Computed values

ωB97X-D3(BJ) gives gaseous MoCl3(NH2)⁻ (quartet, anion of: amidotrichloromolybdenum) a shortest Mo–Cl bond length (central atom to ligand) of 2.346 Å, a maximum Mo–Cl distance (central atom to ligand) of 2.404 Å, a Mo–N distance of 1.933 Å, a smallest Cl–Mo–Cl bond angle of 97 °, a maximum bond angle θ(Cl-Mo-Cl) of 157 ° and a smallest Cl–Mo–N bond angle of 93 °.